Computed values

Q: What does HSE06 give for tetragonal CsFeO2 (I-42d)?
A: The atomic volume is 18.5 Å^3/atom.